{"formula": "Ag2KO4P", "sg": "I-42m, No. 121", "xc": "PBEsol", "E_form [eV atom⁻¹]": -1.50}